KLuPo2 (R-3m) was studied in r²SCAN+rVV10 shifted to the HSE06 gap, where its calculated blueshift of the absorption onset from the bandgap equals 0.53 eV, its direct-transition absorption onset at α = 10 × 10⁴ cm⁻¹ equals 2.58 eV, its optical absorption coefficient for vertical transitions at a wavelength of 589 nm equals 0.00 per μm and its ideal solar cell efficiency for a 0.5 μm thick absorber with direct absorption only equals 12.8 %.
CsInSnI4 (I4mm) was studied in r²SCAN+rVV10 shifted to the HSE06 gap, where its calculated blueshift of the absorption onset from the bandgap equals 0.01 eV, its direct-transition absorption onset at α = 10 × 10⁴ cm⁻¹ equals 1.90 eV, its optical absorption coefficient for vertical transitions at a wavelength of 589 nm equals 12 per μm and its ideal solar cell efficiency for a 0.5 μm thick absorber with direct absorption only equals 32.6 %.
Ba2NbVS6 (C2/m) was studied in r²SCAN shifted to the HSE06 gap, where its calculated blueshift of the absorption onset from the bandgap equals 0.24 eV, its direct-transition absorption onset at α = 10 × 10⁴ cm⁻¹ equals 1.61 eV, its optical absorption coefficient for vertical transitions at a wavelength of 589 nm equals 27 per μm and its ideal solar cell efficiency for a 0.5 μm thick absorber with direct absorption only equals 26.6 %.
Within r²SCAN+rVV10 shifted to the HSE06 gap, CaGaSb (Pnma) is found to have a calculated blueshift of the absorption onset from the bandgap of 0.39 eV, a direct-transition absorption onset at α = 10 × 10⁴ cm⁻¹ of 1.45 eV, an optical absorption coefficient for vertical transitions at a wavelength of 589 nm of 37 per μm and an ideal solar cell efficiency for a 0.5 μm thick absorber with direct absorption only of 8.5 %.
Within r²SCAN+rVV10 shifted to the HSE06 gap, Tl2Sc2USe6 (C2/m) is found to have a calculated blueshift of the absorption onset from the bandgap of 0.58 eV, a direct-transition absorption onset at α = 10 × 10⁴ cm⁻¹ of 3.40 eV, an optical absorption coefficient for vertical transitions at a wavelength of 589 nm of 0.00 per μm and an ideal solar cell efficiency for a 0.5 μm thick absorber with direct absorption only of 10.3 %.
Tl2NiBr5 (I4mm) was studied in r²SCAN+U+rVV10 shifted to the HSE06 gap, where its calculated blueshift of the absorption onset from the bandgap equals 0.00 eV, its direct-transition absorption onset at α = 10 × 10⁴ cm⁻¹ equals 0.68 eV, its optical absorption coefficient for vertical transitions at a wavelength of 589 nm equals 6.1 per μm and its ideal solar cell efficiency for a 0.5 μm thick absorber with direct absorption only equals 14.3 %.
NaLiCeSe3 (P21/m) was studied in r²SCAN+rVV10 shifted to the HSE06 gap, where its calculated blueshift of the absorption onset from the bandgap equals 0.25 eV, its direct-transition absorption onset at α = 10 × 10⁴ cm⁻¹ equals 2.07 eV, its optical absorption coefficient for vertical transitions at a wavelength of 589 nm equals 12 per μm and its ideal solar cell efficiency for a 0.5 μm thick absorber with direct absorption only equals 21.0 %.
Within r²SCAN shifted to the HSE06 gap, Li2PaSe3 (Immm) is found to have a calculated blueshift of the absorption onset from the bandgap of 0.08 eV, a direct-transition absorption onset at α = 10 × 10⁴ cm⁻¹ of 3.86 eV, an optical absorption coefficient for vertical transitions at a wavelength of 589 nm of 0.13 per μm and an ideal solar cell efficiency for a 0.5 μm thick absorber with direct absorption only of 14.8 %.
Within r²SCAN shifted to the HSE06 gap with spin–orbit coupling, β-HfNI is found to have a calculated blueshift of the absorption onset from the bandgap of 1.44 eV, a direct-transition absorption onset at α = 10 × 10⁴ cm⁻¹ of 3.55 eV, an optical absorption coefficient for vertical transitions at a wavelength of 589 nm of 0.00 per μm and an ideal solar cell efficiency for a 0.5 μm thick absorber with direct absorption only of 3.2 %.
Within r²SCAN+rVV10 shifted to the HSE06 gap, C12H10ClIN2 (P-1) is found to have a calculated blueshift of the absorption onset from the bandgap of 0.07 eV, a direct-transition absorption onset at α = 10 × 10⁴ cm⁻¹ of 3.53 eV, an optical absorption coefficient for vertical transitions at a wavelength of 589 nm of 0.00 per μm and an ideal solar cell efficiency for a 0.5 μm thick absorber with direct absorption only of 10.0 %.
Within r²SCAN+rVV10 shifted to the HSE06 gap, K2CdZnAs2 (Ibam) is found to have a calculated blueshift of the absorption onset from the bandgap of 0.25 eV, a direct-transition absorption onset at α = 10 × 10⁴ cm⁻¹ of 2.50 eV, an optical absorption coefficient for vertical transitions at a wavelength of 589 nm of 5.8 per μm and an ideal solar cell efficiency for a 0.5 μm thick absorber with direct absorption only of 24.6 %.
Within r²SCAN shifted to the HSE06 gap, Cs2Pu2O7 (C2/m) is found to have a calculated blueshift of the absorption onset from the bandgap of 0.01 eV, a direct-transition absorption onset at α = 10 × 10⁴ cm⁻¹ of 2.39 eV, an optical absorption coefficient for vertical transitions at a wavelength of 589 nm of 0.00 per μm and an ideal solar cell efficiency for a 0.5 μm thick absorber with direct absorption only of 15.7 %.
Within r²SCAN+rVV10 shifted to the HSE06 gap, KBaAs (P6_3/mmc) is found to have a calculated blueshift of the absorption onset from the bandgap of 0.31 eV, a direct-transition absorption onset at α = 10 × 10⁴ cm⁻¹ of 2.10 eV, an optical absorption coefficient for vertical transitions at a wavelength of 589 nm of 10 per μm and an ideal solar cell efficiency for a 0.5 μm thick absorber with direct absorption only of 23.6 %.
Hf3Ni4Sb2As2 (I-42m) was studied in r²SCAN shifted to the HSE06 gap, where its calculated blueshift of the absorption onset from the bandgap equals 0.67 eV, its direct-transition absorption onset at α = 10 × 10⁴ cm⁻¹ equals 1.64 eV, its optical absorption coefficient for vertical transitions at a wavelength of 589 nm equals 30 per μm and its ideal solar cell efficiency for a 0.5 μm thick absorber with direct absorption only equals 11.5 %.
gamma-MnP4 was studied in r²SCAN shifted to the HSE06 gap, where its calculated blueshift of the absorption onset from the bandgap equals 0.23 eV, its direct-transition absorption onset at α = 10 × 10⁴ cm⁻¹ equals 2.30 eV, its optical absorption coefficient for vertical transitions at a wavelength of 589 nm equals 8.3 per μm and its ideal solar cell efficiency for a 0.5 μm thick absorber with direct absorption only equals 22.2 %.
Within r²SCAN+U shifted to the HSE06 gap, TlFeTeO6 (P-31c) is found to have a calculated blueshift of the absorption onset from the bandgap of 0.77 eV, a direct-transition absorption onset at α = 10 × 10⁴ cm⁻¹ of 3.41 eV, an optical absorption coefficient for vertical transitions at a wavelength of 589 nm of 0.075 per μm and an ideal solar cell efficiency for a 0.5 μm thick absorber with direct absorption only of 8.1 %.
Within r²SCAN+rVV10 shifted to the HSE06 gap, Rb2TbErTe4 (P2/m) (remark: 4f levels left out) is found to have a calculated blueshift of the absorption onset from the bandgap of 0.93 eV, a direct-transition absorption onset at α = 10 × 10⁴ cm⁻¹ of 2.94 eV, an optical absorption coefficient for vertical transitions at a wavelength of 589 nm of 0.019 per μm and an ideal solar cell efficiency for a 0.5 μm thick absorber with direct absorption only of 4.9 %.
FeSbO2At (P2_1/m) was studied in r²SCAN+rVV10 shifted to the HSE06 gap, where its calculated blueshift of the absorption onset from the bandgap equals 0.16 eV, its direct-transition absorption onset at α = 10 × 10⁴ cm⁻¹ equals 1.85 eV and its ideal solar cell efficiency for a 0.5 μm thick absorber with direct absorption only equals 23.2 %.
RbK2NpF6 (P2_1/c) was studied in r²SCAN shifted to the HSE06 gap, where its calculated blueshift of the absorption onset from the bandgap equals 2.16 eV, its direct-transition absorption onset at α = 10 × 10⁴ cm⁻¹ equals 4.89 eV, its optical absorption coefficient for vertical transitions at a wavelength of 589 nm equals 0.00 per μm and its ideal solar cell efficiency for a 0.5 μm thick absorber with direct absorption only equals 2.2 %.
ScInS2 (R-3m) was studied in r²SCAN shifted to the HSE06 gap, where its calculated blueshift of the absorption onset from the bandgap equals 1.53 eV, its direct-transition absorption onset at α = 10 × 10⁴ cm⁻¹ equals 2.65 eV, its optical absorption coefficient for vertical transitions at a wavelength of 589 nm equals 0.00 per μm and its ideal solar cell efficiency for a 0.5 μm thick absorber with direct absorption only equals 3.8 %.
Within r²SCAN shifted to the HSE06 gap, MgPt3(SO4)6 (R3) is found to have a calculated blueshift of the absorption onset from the bandgap of 0.01 eV, a direct-transition absorption onset at α = 10 × 10⁴ cm⁻¹ of 2.39 eV, an optical absorption coefficient for vertical transitions at a wavelength of 589 nm of 0.00 per μm and an ideal solar cell efficiency for a 0.5 μm thick absorber with direct absorption only of 13.7 %.
Within r²SCAN shifted to the HSE06 gap, Mg2TcN3 (P-1) is found to have a calculated blueshift of the absorption onset from the bandgap of 0.10 eV, a direct-transition absorption onset at α = 10 × 10⁴ cm⁻¹ of 2.04 eV, an optical absorption coefficient for vertical transitions at a wavelength of 589 nm of 14 per μm and an ideal solar cell efficiency for a 0.5 μm thick absorber with direct absorption only of 21.6 %.
Within r²SCAN+rVV10 shifted to the HSE06 gap, C28H20Br2HgN8O2 (P-1) is found to have a calculated blueshift of the absorption onset from the bandgap of 0.00 eV, a direct-transition absorption onset at α = 10 × 10⁴ cm⁻¹ of 3.53 eV, an optical absorption coefficient for vertical transitions at a wavelength of 589 nm of 0.00 per μm and an ideal solar cell efficiency for a 0.5 μm thick absorber with direct absorption only of 12.2 %.
Within r²SCAN+rVV10 shifted to the HSE06 gap, Tl4Sc3NpTe8 (R-3m) is found to have a calculated blueshift of the absorption onset from the bandgap of 0.58 eV, a direct-transition absorption onset at α = 10 × 10⁴ cm⁻¹ of 1.74 eV, an optical absorption coefficient for vertical transitions at a wavelength of 589 nm of 12 per μm and an ideal solar cell efficiency for a 0.5 μm thick absorber with direct absorption only of 13.5 %.